Simulation summary

RuAl2 (Fddd), Pt substituting for Al, 1 in 16 by r²SCAN => length of lattice vector a 4.711 Å, b-axis length 7.964 Å, lattice parameter c 8.865 Å, doped-site bond distance d_avg, averaged over the 10 nearest neighbours 2.661 Å, lattice volume change on a per-atom basis 0.832 %
KTaN2 (I-42d), C substituting for N, 1 in 16 by MACE-MPA-0 (machine-learned potential) => ΔE_sub 2.9 eV
Al5GaSe6 (Cm) by HSE06+D3(BJ) => formation enthalpy -0.8 eV atom⁻¹
(100)-oriented hafnium germanate surface (P-42_1m), 9.2 Å film by HISS => E_vac − E_CBM 3.4 eV
HfSe6Ti2 (P-31c) by MS-B86bl (remark: doubtful: it includes the strain energy of another functional's geometry) => formation enthalpy -1.2 eV atom⁻¹
CaCu2P2Sr (P-3m1) by HSE06 (remark: doubtful: it includes the strain energy of another functional's geometry) => formation enthalpy -0.9 eV atom⁻¹
(100)-oriented Co3Mo surface (Pmmn), 6.0 Å film by r²SCAN+rVV10 (remark: doubtful) => net magnetic moment μ 0.7 μB/atom
TiTaN (P3m1), P substituting for N, 1 in 9 by HSE06 => ΔE_sub 3.3 eV